Calculated properties

We ran r2SCAN+rVV10 on Cd3SrBr8 [No. 166] and found that its mean atoms-in-molecules (AIM) charge on Sr is 1.57 e, its mean atoms-in-molecules (AIM) charge on Cd is 1.08 e and its mean atoms-in-molecules (AIM) charge on Br is -0.60 e.